crystal; symmetry; system; theory; result
Mo2 S4 Se3 Te1 W2; Pm; superlattice with 1/1 periodicity; r2SCAN+D3(BJ); "average distance between Mo and its 6 nearest neighbours 2.533 Å; average distance between W and its 6 nearest neighbours 2.449 Å"
Mo4 Se1 Te7; Pm; -; rev-vdW-DF2; average distance between Mo and its 6 nearest neighbours 2.708 Å